Simulation summary

We ran PET-OMAD-S (machine-learned potential) on Ir4Tl4AlB (iridium thallium aluminum boride) (C2/m) and found that its E_f is 0.03 eV atom⁻¹.
When LaCoPoO6 (P312) is calculated with PBEsol+U, the conduction-band effective mass is 0.92 m_e.
We ran rVV10 on GeV2S4Se2 (P-3m1) and found that its mean density of states in a window of roughly ±0.2 eV centred on E_F is 0.350 states/eV per atom, its degree of spin polarisation around E_F is 41.04 %, its G_Hill is 23.47 GPa, its Young's modulus E in the Hill approximation is 58.63 GPa, its single-crystal elastic constant C11 is 116.6 GPa and its single-crystal elastic constant C12 is 26.21 GPa.
We ran RPA@PBEsol on MnCo5 intermetallic (P-62m) (remark: doubtful: it includes the strain energy of another functional's geometry) and found that its E_f is 0.11 eV atom⁻¹.